Simulation summary

We ran HSEsol on the (010) surface of orthorhombic VO₂ (space group No. 63) (t_film = 10.4 Å) (remark: doubtful: this k-mesh is coarse for a metal) and found that its EA is 3.21 eV.
We ran SevenNet-l3i5 (machine-learned potential) on Ga2Al6N6AsP (space group Cm) and found that its longitudinal wave velocity of the polycrystalline aggregate is 7.000 km/s, its polycrystalline shear wave velocity is 3.653 km/s and its Debye temperature from elastic constants is 516.2 K.
When a substitutional tungsten impurity at the tantalum site (WTa) (site 2 of 2) in tetragonal Ru₆NbTa₂Ti₃ (space group No. 99) (1 out of 4) is calculated with SCAN (remark: doubtful: it includes the strain energy of another functional's geometry), the substitution energy E_sub is 1.49 eV.
We ran r²SCAN+D3(BJ)-ATM on the (101̄0) surface of hexagonal Al₃IrMg₂ (space group No. 194) (t_film = 9.1 Å) and found that its work function is 3.86 eV.
We ran DSH on a neutral sodium antisite on the antimony site (NaSb) in rhombohedral Ba₃NaSbO₆ (space group No. 167) (44-atom simulation cell) and found that its calculated gap between the highest occupied and lowest unoccupied levels is 2.544 eV, its total spin magnetic moment of the cell is 4 μ_B and its max. atomic spin moment m_s is 0.686 μ_B.
When triclinic Ga₆In₂AsSe₇ (space group No. 1) (mid pair) is calculated with HSE06+D3(BJ) (remark: doubtful: it includes the strain energy of another functional's geometry), the pair interaction energy E_int (negative values indicate attraction) is -0.204 eV.
When the (100) surface of tetragonal Ti₆C₂N (space group No. 136) (t_film = 9.9 Å) is calculated with PET-OMAD-S (machine-learned potential), the surface energy is 2.72 J m⁻².
We ran rVV10 on monoclinic VTi₂Se₆ (space group No. 12) and found that its total magnetic moment per atom is 0.13 μB per atom.
When a (110) film of CdO (ca. 11 Å thick, outermost cadmium exchanged for mercury) is calculated with DFT (PBEsol), the calculated E_g is 0.00 eV.
We ran r2SCAN meta-GGA on the (110) surface of tetragonal CuNiRu₂ (space group No. 123) (t_film = 7.2 Å) and found that its work function is 4.91 eV.
We ran r2SCAN meta-GGA on Ca2ZnSi (space group Fm-3m) and found that its electronic density of states near the Fermi level (within about 0.4 eV) is 0.274 states/eV per atom.
We ran r²SCAN+D3(BJ) on trigonal Sn₂Hf₂S₅Se₃ (space group No. 156) and found that its calculated widest band gap in the vicinity of the Fermi level is 0.873 eV and its calculated gap between the highest occupied and lowest unoccupied levels is 0.873 eV.
We ran r2SCAN meta-GGA on orthorhombic CoHf₂N₂ (space group No. 69) and found that its a-axis length is 4.427 Å, its length of lattice vector b is 4.428 Å, its c lattice constant is 11.81 Å, its mass density is 12.74 g cm⁻³, its mean nearest-neighbor separation is 2.072 Å and its mean nearest-neighbour (NN) distance of cobalt for a coordination number of 2 is 1.967 Å.
We ran r2SCAN meta-GGA on a neutral Si vacancy (site 4 of 8) in Si4C3Ge (space group Pm) (32-atom cell) and found that its electronic density of states near the Fermi level (within about 0.4 eV) is 0.118 states/eV per atom.
We ran HSEsol on the (112̄0) surface of rhombohedral Zn₃Mg₂S₃Te₂ (space group No. 160) (t_film = 4.1 Å) and found that its calculated E_g is 3.86 eV.
We ran DFT (PBEsol) on the (101) surface of tetragonal Bi₄Ni (space group No. 125) (t_film = 9.0 Å) and found that its surface energy is 0.43 J m⁻².
When V substituting for Ge in Hf5Ge3 (space group P63/mcm) (1 in 12) is calculated with HSE06 hybrid DFT, the electronic density of states near the Fermi level (within about 0.4 eV) is 0.414 states/eV per atom.
We ran BEEF-vdW on monoclinic W₃Re₂Ta₂ (space group No. 8) (remark: doubtful: it includes the strain energy of another functional's geometry) and found that its mixing enthalpy with respect to C2/m Ta₂W₅ and C2/m Ta₂Re₅ is -47.09 meV atom⁻¹.
We ran r2SCAN meta-GGA on the (100) surface of tetragonal PdSrSb (space group No. 109) (t_film = 6.7 Å) and found that its work function is 3.51 eV.
When the (112̄0) surface of rhombohedral ordered Ta₀.₅Nb₀.₅C (space group No. 160) (t_film = 6.2 Å) is calculated with r2SCAN meta-GGA, the surface energy is 3.38 J m⁻².
When tetragonal Pd₂RhV₂ (space group No. 139) is calculated with vdW-DF3-opt1, the electronic density of states near the Fermi level (within about 0.2 eV) is 0.762 states/eV per atom.
We ran DFT (PBEsol) on hexagonal ordered W₀.₇₅Mo₀.₂₅C (space group No. 187) (remark: without LO-TO splitting) and found that its highest phonon wavenumber at q = 0 (without LO–TO splitting) is 751 cm⁻¹.
We ran DFT (PBEsol) on B substituting for C (site 6 of 8) in TiSi7C8 (space group Cm) (1 in 16) and found that its total spin magnetic moment of the cell is 1 μ_B and its max. atomic spin moment m_s is 0.261 μ_B.
We ran r2SCAN meta-GGA on orthorhombic HgMg₂CdS₃Se (space group No. 38) and found that its atomic volume is 25.0 A^3/atom.